Relaxed structures from a DFT study of these cases:
- an O vacancy with added H and F near the interface of amorphous Al2O3 on amorphous SiO2
- an O vacancy near the interface of amorphous Al2O3 on amorphous SiO2

They can include metastable forms and reference structures, such as a clean host or a free molecule. Learned potentials proposed many of the starting structures, and made any amorphous part.

A periodic cell (Al52FHO147Si35), relaxed in HSE06:
236
Lattice="11 0 0 0 11 0 0 0 24.3453" pbc="T T T"
Al 5.461 0.951 0.101
Al 2.554 2.776 0.106
Al 2.206 8.8 0.059
Si 7.122 7.361 0.233
O 4.04 8.958 0.245
O 1.006 1.979 0.308
Si 8.912 5.164 0.417
O 3.234 6.004 0.365
O 4.106 1.997 0.489
Al 6.042 4.8 0.641
Al 0.369 0.367 0.916
Al 10.656 2.956 0.906
O 1.763 10.259 0.853
O 8.172 8.351 1.042
Al 9.919 7.76 1.08
O 7.722 4.323 1.185
O 6.203 6.506 1.301
O 9.743 1.55 1.369
O 9.559 6.075 1.65
O 1.959 7.932 1.581
O 5.377 0.144 1.703
O 2.649 3.489 1.769
Al 2.678 6.409 1.944
Al 4.504 9.62 1.879
O 5.493 3.903 2.013
Al 4.196 2.792 2.154
O 0.059 3.793 2.424
O 10.604 8.581 2.397
O 5.872 8.648 2.528
Al 7.596 9.144 2.593
Al 1.391 9.376 2.586
Al 8.646 1.288 2.677
O 0.496 10.993 2.714
O 7.684 10.84 2.816
Al 7.135 4.021 2.983
Al 10.14 5.147 3.058
O 3.247 9.871 3.067
O 7.171 2.217 3.152
Al 1.689 3.799 3.226
O 1.662 5.645 3.207
O 3.937 6.663 3.206
Al 5.676 6.946 3.167
Al 6.008 0.825 3.273
O 4.44 1.849 3.623
O 8.733 4.354 3.778
O 8.433 8.193 3.763
O 6.365 5.42 3.853
Al 0.347 0.947 4.122
O 9.635 1.447 4.118
O 1.586 2.182 4.109
Al 10.351 8.018 4.127
O 1.084 8.629 4.294
O 3.121 4.066 4.361
O 10.251 6.241 4.392
Al 3.004 5.826 4.584
O 5.552 10.705 4.601
Al 3.83 10.269 4.674
Al 3.194 2.332 4.982
O 6.112 7.66 5.049
Al 9.2 5.122 5.501
Al 8.012 8.105 5.479
O 3.487 8.74 5.522
O 2.996 0.502 5.623
Al 9.314 2.358 5.572
O 10.643 3.491 5.632
Al 6.237 5.779 5.594
O 0.294 10.909 5.581
O 4.34 6.043 5.841
Al 1.788 8.346 5.847
O 9.876 8.529 5.82
O 7.927 6.34 6.006
O 7.904 9.866 6.032
O 1.844 6.602 6.061
O 8.222 3.582 6.179
Al 6.412 10.772 6.192
Al 4.857 7.95 6.295
Al 9.67 10.285 6.376
O 6.443 1.412 6.629
O 3.329 2.989 6.646
Al 1.642 0.102 6.686
O 5.862 4.383 6.688
O 9.431 1.108 6.787
O 10.204 5.497 7.021
O 5.441 9.543 7.021
Al 6.86 2.993 7.103
Al 4.184 4.541 7.211
Al 10.833 3.876 7.308
O 1.689 9.414 7.394
H 5.55 7.137 7.591
Al 1.674 5.969 7.712
O 1.214 1.389 7.794
O 1.448 4.23 7.822
O 9.998 10.273 8.182
Al 10.423 1.136 8.333
Al 2.5 2.81 8.299
O 3.359 5.934 8.284
Al 9.755 6.533 8.323
O 9.975 2.93 8.556
O 8.56 7.808 8.661
O 4.184 3.533 8.798
O 0.492 6.839 8.793
Al 5.468 9.518 8.774
O 7.042 3.169 8.889
O 3.848 8.552 8.857
O 7.154 10.249 8.997
Al 2.232 9.166 9.131
O 8.654 5.404 9.168
Al 4.567 6.881 9.213
Al 8.748 9.501 9.157
O 4.941 0.096 9.535
O 5.889 5.615 9.488
Al 7.393 6.637 9.532
Al 8.665 3.63 9.561
Al 5.6 3.871 9.749
O 6.049 8.054 9.777
O 1.965 2.598 10.004
O 2.295 10.683 10.023
Al 6.632 0.496 10.157
O 10.767 0.864 10.183
F 0.556 4.8 10.179
O 8.176 1.315 10.405
O 1.897 7.938 10.597
Al 0.592 6.62 10.667
Al 1.476 1.127 10.82
O 9.087 9.928 10.819
Al 3.957 10.828 10.996
Si 9.408 0.472 11.059
O 4.254 6.838 11.14
O 10.11 7.395 11.077
O 9.046 3.782 11.231
O 5.801 3.224 11.337
Al 1.519 3.804 11.311
O 7.543 6.892 11.326
Al 5.868 7.628 11.535
O 5.836 0.166 11.748
Si 3.124 7.899 11.726
O 3.962 9.243 11.691
O 3.072 3.945 12.022
O 2.92 0.826 12.081
O 0.73 2.381 12.184
O 1.12 5.676 12.171
Si 8.96 7.176 12.171
O 9.697 0.86 12.592
Si 8.888 4.336 12.717
Si 6.158 3.368 12.902
O 9.37 5.845 12.964
O 6 8.181 13.119
O 7.355 4.385 13.175
O 2.56 7.508 13.175
O 8.627 8.345 13.229
Si 10.558 2.038 13.304
Si 6.091 0.427 13.353
O 6.633 1.928 13.496
Si 3.384 3.867 13.58
Si 1.666 6.21 13.622
Si 3.15 0.898 13.724
O 9.776 3.382 13.667
O 4.966 3.989 13.795
O 4.622 0.328 14.021
Si 7.229 8.743 13.974
O 7.105 10.371 14.012
O 2.947 2.422 14.198
O 2.562 5.059 14.322
O 2.091 10.957 14.484
O 0.498 6.658 14.622
O 0.041 1.479 14.716
O 7.203 8.098 15.432
Si 0.998 0.505 15.559
Si 10.916 6.575 16.133
O 0.183 10.317 16.227
O 9.716 5.504 16.338
O 10.284 7.997 16.561
O 1.752 1.306 16.709
Si 6.868 7.958 16.998
O 1.146 6.189 17.086
O 5.393 7.341 17.229
Si 10.651 9.332 17.382
O 8.172 1.217 17.635
O 1.641 3.684 17.65
O 7.774 6.777 17.62
O 7.025 9.489 17.575
Si 8.82 5.556 17.702
O 8.177 4.055 17.865
O 3.143 8.219 17.91
Si 1.815 2.149 18.061
Si 1.855 5.201 18.136
O 3.425 5.615 18.126
O 9.428 9.997 18.175
Si 7.971 10.668 18.226
Si 4.202 7.042 18.257
O 0.706 8.969 18.53
Si 7.999 2.591 18.555
O 3.256 1.93 18.759
O 9.779 6.031 18.916
Si 2.221 8.921 19.024
O 0.721 1.577 19.135
O 6.497 2.393 19.155
O 2.73 10.414 19.23
O 1.151 5.296 19.598
O 7.339 10.954 19.697
O 9.041 2.545 19.813
O 4.696 7.129 19.813
Si 3.332 0.75 19.867
O 4.849 0.494 20.218
Si 6.311 1.13 20.171
Si 10.716 5.769 20.21
O 2.369 8.032 20.363
Si 0.785 1.352 20.761
O 2.366 1.155 21.12
O 9.805 4.756 21.075
Si 3.704 7.446 21.072
Si 9.644 3.181 21.188
O 10.916 0.134 21.331
O 0.037 6.922 21.253
O 0.154 2.659 21.445
O 6.542 1.683 21.645
O 4.331 8.664 21.937
O 3.474 6.184 22.03
O 9.874 8.966 22.099
O 8.707 2.807 22.442
O 8.487 0.197 22.476
Si 0.015 7.892 22.53
Si 9.952 10.519 22.502
Si 7.702 1.577 22.749
O 1.49 8.452 22.895
O 2.716 3.924 23.205
Si 3.644 5.229 23.343
Si 5.034 9.179 23.259
O 5.323 10.722 23.256
O 5.215 4.825 23.512
O 6.323 8.239 23.538
O 8.002 6.187 23.86
O 10.512 7.248 23.924
O 10.474 10.591 24.002
O 6.992 1.716 24.185
O 10.034 4.203 24.235

A periodic cell (Al52FHO147Si35, charge +1, net moment 1 μB), relaxed in HSE06:
236
Lattice="11 0 0 0 11 0 0 0 24.3453" pbc="T T T"
Al 5.396 0.997 0.149
Al 2.435 8.334 0.071
Al 2.553 2.919 0.187
O 2.942 6.313 0.26
Si 7.14 7.391 0.274
O 1.109 1.955 0.407
O 4.231 8.672 0.373
Si 8.933 5.135 0.453
O 4.124 2.164 0.55
Al 6.056 4.808 0.634
O 2.411 10.239 0.6
Al 0.936 0.201 0.715
Al 10.57 2.8 0.864
O 9.485 1.537 1.179
O 7.701 4.333 1.215
O 6.106 6.528 1.24
Al 9.859 7.746 1.229
O 8.108 8.294 1.255
Al 3.877 9.994 1.597
O 9.588 6.023 1.684
O 1.912 7.94 1.729
O 5.168 0.188 1.758
O 2.695 3.715 1.826
Al 2.457 6.274 1.998
O 5.49 4.103 2.134
Al 4.225 2.943 2.211
O 10.974 3.549 2.419
Al 8.53 1.256 2.541
O 0.66 10.845 2.461
O 10.542 8.53 2.578
Al 7.431 9.085 2.822
Al 1.294 9.179 2.838
O 7.526 10.827 2.79
Al 7.17 4.094 3.048
Al 10.378 5.137 3.019
O 1.258 5.516 3.042
Al 5.494 6.779 2.979
O 5.818 8.475 2.954
O 7.127 2.255 3.144
O 3.097 9.862 3.161
Al 5.965 0.841 3.274
Al 1.565 3.682 3.255
O 3.755 6.403 3.276
O 4.454 1.974 3.659
O 8.806 4.344 3.777
Al 0.358 0.844 3.86
O 9.656 1.361 3.914
O 1.69 1.976 3.892
O 6.409 5.602 4.008
O 8.403 8.347 4.063
O 10.201 6.278 4.342
Al 10.218 8.016 4.307
O 2.845 4.032 4.524
O 0.991 8.572 4.483
Al 3.896 10.242 4.663
O 5.562 10.835 4.703
Al 3.092 5.732 4.851
Al 3.169 2.251 4.971
Al 9.508 2.397 5.318
O 10.971 3.358 5.36
Al 9.229 5.206 5.374
O 0.242 10.893 5.401
O 2.995 0.477 5.577
O 3.587 8.75 5.565
Al 6.295 5.911 5.831
Al 7.926 8.229 5.781
Al 1.896 8.358 5.919
O 6.149 7.718 5.956
O 4.379 5.732 6.082
O 1.988 6.615 6.075
O 9.841 8.398 6.135
O 7.963 10.039 6.076
O 8.626 3.665 6.202
O 8.125 6.386 6.151
Al 6.488 10.977 6.258
Al 9.688 10.414 6.383
Al 1.569 0.14 6.533
O 9.533 1.252 6.668
O 6.635 1.586 6.723
O 6.166 4.3 6.675
O 3.487 2.798 6.751
O 10.488 5.527 6.779
Al 4.769 8.394 6.811
Al 10.917 3.851 7.017
Al 4.477 4.242 7.109
Al 7.298 3.068 7.155
O 5.543 9.899 7.239
O 1.662 9.524 7.294
Al 1.444 5.976 7.639
Al 9.646 6.895 7.601
O 1.2 1.423 7.668
O 1.51 4.233 7.674
O 10.027 10.457 8.143
Al 2.336 2.763 8.208
Al 10.444 1.253 8.312
O 10.151 3.065 8.417
O 0.311 7.134 8.432
O 8.524 8.11 8.401
O 3.864 8.532 8.393
O 2.975 6.117 8.734
H 3.395 7.021 8.668
O 7.445 3.406 8.928
O 4.364 3.926 8.899
O 8.874 5.732 8.861
Al 2.374 9.354 8.95
Al 5.672 9.617 8.983
Al 8.791 9.68 9.142
O 7.237 10.481 9.212
Al 7.47 6.899 9.255
Al 9.078 4.075 9.396
O 4.938 0.077 9.665
Al 5.957 3.801 9.793
O 6.079 8.074 9.776
O 1.842 2.737 9.925
O 2.353 10.824 9.909
O 10.769 0.978 10.149
Al 3.837 5.312 10.198
Al 0.441 7.087 10.183
F 1.049 5.412 10.251
O 1.827 8.199 10.279
Al 6.574 0.676 10.441
O 5.619 5.341 10.543
Al 1.506 1.199 10.782
O 8.21 1.237 10.847
O 9.377 9.853 10.75
O 5.856 2.447 10.956
O 9.891 4.056 10.96
Si 9.538 0.386 11.146
O 7.683 6.807 11.071
Al 3.948 10.802 11.087
O 3.93 6.875 11.154
Al 1.196 3.879 11.331
Al 5.819 7.083 11.298
O 10.214 7.366 11.262
O 3.092 4.277 11.553
Si 2.832 7.974 11.625
O 3.57 9.323 11.887
O 5.716 10.964 11.886
O 2.992 0.982 11.995
O 7.57 3.95 12.073
Si 8.906 7.109 12.128
O 0.803 2.283 12.191
Si 9.133 4.268 12.399
Si 6.36 2.991 12.468
O 10.019 0.576 12.676
O 0.805 4.878 12.717
O 1.845 7.341 12.704
O 5.918 7.803 12.877
O 9.135 5.752 12.991
O 5.2 3.92 13.108
Si 3.596 4.094 13.149
O 8.473 8.266 13.157
Si 10.63 1.93 13.321
Si 6.005 0.298 13.45
O 6.754 1.751 13.418
O 9.615 3.159 13.435
Si 3.148 1.153 13.631
Si 1.551 5.985 13.583
Si 7.007 8.471 13.847
O 3.022 2.75 13.855
O 3.034 5.367 13.966
O 4.565 0.571 14.12
O 6.809 10.088 14.095
O 2.052 0.263 14.386
O 0.007 1.651 14.849
O 0.646 6.449 14.802
O 7.004 7.809 15.309
Si 1.016 0.629 15.582
Si 10.961 6.546 16.246
O 0.296 10.345 16.181
O 9.78 5.457 16.465
O 10.322 8.011 16.487
O 1.812 1.379 16.737
Si 6.847 7.879 16.907
O 1.134 6.297 17.309
O 5.385 7.306 17.28
Si 10.687 9.353 17.303
O 7.075 9.447 17.365
O 8.12 1.218 17.614
O 7.787 6.757 17.587
O 1.714 3.765 17.664
Si 8.819 5.54 17.778
O 8.162 4.042 17.961
O 3.179 8.304 17.952
O 9.445 10.033 18.05
Si 1.872 2.232 18.087
Si 7.957 10.626 18.105
Si 1.855 5.245 18.274
O 3.413 5.685 18.304
Si 4.205 7.107 18.326
O 0.698 8.991 18.495
Si 7.989 2.551 18.599
O 3.304 1.985 18.797
O 9.734 6.065 19.013
Si 2.198 8.987 19.026
O 0.75 1.714 19.156
O 2.641 10.501 19.248
O 6.515 2.322 19.263
O 7.298 10.81 19.585
O 1.1 5.223 19.714
O 9.051 2.456 19.842
Si 3.332 0.791 19.891
O 4.718 7.255 19.872
O 4.832 0.433 20.233
Si 6.333 0.983 20.175
Si 10.664 5.732 20.295
O 2.348 8.119 20.389
Si 0.797 1.403 20.761
O 2.379 1.238 21.146
O 9.719 4.707 21.102
Si 3.68 7.521 21.091
O 10.956 0.118 21.232
Si 9.588 3.134 21.223
O 0.005 6.823 21.399
O 0.091 2.617 21.546
O 6.623 1.353 21.693
O 3.422 6.203 21.979
O 4.321 8.638 22.065
O 9.963 8.972 22.124
O 8.601 2.81 22.455
Si 10.129 10.519 22.501
Si 0.025 7.853 22.623
O 8.684 0.201 22.718
Si 7.74 1.497 22.831
O 1.535 8.297 22.976
O 2.546 4.065 23.291
Si 3.489 5.355 23.344
Si 5.083 9.131 23.362
O 5.157 10.699 23.418
O 6.485 8.325 23.522
O 5.015 4.896 23.655
O 7.999 6.182 23.929
O 10.889 10.565 23.905
O 10.459 7.338 24.049
O 6.929 1.711 24.213
O 10.039 4.163 24.254

A periodic cell (Al52O148Si35), relaxed in r2SCAN:
235
Lattice="11 0 0 0 11 0 0 0 24.3453" pbc="T T T"
Al 5.371 0.944 0.139
Al 2.478 2.765 0.146
Al 2.138 8.755 0.113
Si 7.05 7.401 0.195
O 0.94 1.938 0.302
O 3.067 6.025 0.344
O 3.985 8.899 0.314
Si 8.864 5.197 0.393
O 4.099 2.088 0.545
Al 5.964 4.766 0.562
Al 10.524 2.882 0.829
Al 0.294 0.322 0.892
O 1.722 10.242 0.885
O 7.632 4.363 1.132
Al 9.817 7.802 1.139
O 9.608 1.454 1.232
O 6.029 6.51 1.156
O 8.027 8.314 1.167
O 9.517 6.081 1.622
O 5.254 0.12 1.738
O 1.835 7.926 1.657
O 2.585 3.538 1.789
Al 2.391 6.307 1.915
Al 4.389 9.598 1.944
O 5.401 4.111 2.087
Al 4.155 2.903 2.19
O 10.884 3.566 2.417
O 10.449 8.635 2.475
Al 8.543 1.262 2.583
Al 1.276 9.406 2.634
O 0.37 0.012 2.695
O 5.69 8.531 2.691
Al 7.43 9.114 2.735
O 7.539 10.837 2.782
Al 5.404 6.732 2.863
O 7.1 2.288 3.023
Al 7.125 4.126 2.975
Al 10.325 5.202 2.965
O 1.216 5.51 2.967
O 3.149 9.907 3.132
Al 1.519 3.673 3.21
O 3.687 6.485 3.195
Al 5.948 0.893 3.259
O 4.431 1.984 3.668
O 8.733 4.452 3.68
O 6.347 5.661 3.925
O 1.654 2.035 3.995
O 8.284 8.328 4.006
Al 0.235 1.013 4.093
O 9.48 1.402 4.056
Al 10.205 8.095 4.218
O 10.15 6.348 4.276
O 0.973 8.689 4.349
O 2.802 4.089 4.454
O 5.538 10.811 4.629
Al 3.814 10.379 4.688
Al 3.017 5.791 4.758
Al 3.152 2.382 5.052
Al 9.094 5.269 5.298
Al 9.273 2.329 5.522
O 10.825 3.136 5.487
O 0.191 10.948 5.547
O 3.53 8.856 5.562
O 2.981 0.586 5.674
Al 6.177 5.992 5.762
Al 7.885 8.249 5.759
Al 1.822 8.389 5.821
O 4.355 5.795 5.869
O 1.892 6.638 5.973
O 7.938 10.058 6.039
O 8.383 3.729 6.109
O 7.984 6.428 6.05
O 6.076 7.795 6.057
O 9.813 8.431 6.073
Al 6.503 0.073 6.174
O 6.575 1.753 6.408
Al 9.656 10.373 6.464
Al 1.562 0.127 6.625
O 10.306 5.501 6.656
O 9.354 1.182 6.838
O 3.481 3.02 6.833
Al 4.714 8.592 6.827
Al 10.82 3.889 7.03
O 6.053 4.639 7.01
Al 7.069 3.216 7.141
O 5.562 10.078 7.207
O 1.664 9.469 7.309
Al 4.287 4.656 7.361
Al 1.632 5.976 7.631
Al 9.693 6.84 7.646
O 1.167 1.406 7.734
O 1.389 4.241 7.658
Al 2.26 2.784 8.186
O 10.062 10.384 8.215
O 3.273 5.921 8.29
Al 10.402 1.228 8.37
O 10.1 3.051 8.424
O 0.36 6.966 8.449
O 8.589 8.046 8.444
O 4.01 8.767 8.457
O 8.789 5.65 8.787
O 7.382 3.279 8.919
Al 2.432 9.325 8.968
Al 5.694 9.689 8.958
O 4.412 3.992 9.151
Al 8.813 9.624 9.228
O 7.296 10.516 9.226
Al 8.994 4.003 9.399
Al 7.6 6.833 9.438
O 5.02 0.205 9.671
O 6.21 8.085 9.659
O 1.949 2.708 9.928
Al 6.011 3.901 9.886
O 2.395 10.795 9.935
Al 3.438 5.287 10.052
O 10.808 0.972 10.186
O 6.331 5.594 10.18
Al 0.653 6.877 10.217
O 1.988 8.089 10.231
O 1.614 5.387 10.254
Al 6.64 0.754 10.449
Al 1.564 1.191 10.786
O 9.373 9.864 10.85
O 8.279 1.298 10.881
O 9.79 4.158 10.944
O 4.117 6.691 11.037
O 5.954 2.564 11.094
O 7.955 7.128 11.139
Al 4.025 10.799 11.06
Si 9.581 0.407 11.2
Al 5.964 7.141 11.222
O 10.507 7.385 11.347
Al 1.436 3.917 11.351
Si 3.044 7.854 11.524
O 3.264 4.141 11.699
O 3.846 9.194 11.683
O 5.806 10.996 11.892
O 3.033 0.889 12.043
O 0.899 2.321 12.176
Si 9.164 7.235 12.209
O 7.601 4.066 12.334
Si 9.192 4.359 12.445
Si 6.44 3.023 12.625
O 10.091 0.633 12.72
O 0.891 4.905 12.716
O 2.146 7.3 12.726
O 6.075 7.793 12.842
O 9.286 5.84 13.04
Si 10.736 2 13.317
O 5.285 3.903 13.335
Si 3.677 4.008 13.287
O 8.673 8.315 13.314
O 9.738 3.235 13.445
Si 6.088 0.274 13.466
O 6.833 1.729 13.512
Si 1.674 5.979 13.593
Si 3.21 1.055 13.675
Si 7.135 8.458 13.86
O 3.097 2.641 13.967
O 4.632 0.463 14.145
O 3.072 5.269 14.104
O 6.907 10.07 14.107
O 2.098 0.151 14.409
O 0.151 1.719 14.843
O 0.737 6.517 14.777
O 7.008 7.788 15.325
Si 1.049 0.594 15.567
O 0.19 10.377 16.145
Si 0.013 6.527 16.208
O 9.818 5.443 16.405
O 10.36 7.982 16.488
O 1.888 1.247 16.76
Si 6.856 7.828 16.923
O 1.145 6.205 17.306
O 5.42 7.195 17.328
Si 10.672 9.349 17.281
O 7.045 9.399 17.417
O 8.16 1.163 17.593
O 7.843 6.729 17.584
O 1.633 3.639 17.686
Si 8.87 5.501 17.732
O 8.217 3.995 17.892
O 3.154 8.134 17.901
Si 1.845 2.107 18.106
O 9.422 9.953 18.086
Si 7.948 10.587 18.127
Si 1.845 5.13 18.267
O 3.421 5.531 18.281
Si 4.199 6.967 18.327
O 0.729 9.037 18.445
Si 8.007 2.517 18.547
O 3.256 1.934 18.881
O 9.774 5.976 18.997
Si 2.223 8.897 18.966
O 0.72 1.484 19.125
O 6.494 2.318 19.136
O 2.814 10.364 19.172
O 7.293 10.842 19.606
O 1.116 5.13 19.725
O 9.024 2.425 19.835
Si 3.334 0.681 19.91
O 4.646 7.144 19.893
Si 6.321 1.045 20.144
O 4.849 0.443 20.291
Si 10.678 5.644 20.3
O 2.272 8.028 20.338
Si 0.754 1.276 20.754
O 9.7 4.647 21.127
Si 3.586 7.445 21.095
O 2.312 0.985 21.154
Si 9.642 3.058 21.209
O 10.773 0.137 21.317
O 0.195 2.633 21.409
O 0.039 6.751 21.386
O 6.606 1.609 21.611
O 3.325 6.16 22.02
O 4.199 8.644 22
O 9.883 8.884 22.014
O 8.807 2.575 22.508
Si 9.888 10.42 22.486
Si 0 7.837 22.559
O 8.372 10.989 22.564
Si 7.686 1.436 22.78
O 1.48 8.389 22.925
O 2.574 3.899 23.226
Si 3.486 5.217 23.333
Si 4.921 9.195 23.291
O 5.122 10.755 23.277
O 5.06 4.789 23.488
O 6.288 8.342 23.529
O 7.95 6.238 23.838
O 10.443 7.317 23.987
O 10.465 10.469 23.973
O 6.924 1.656 24.189
O 9.964 4.209 24.207
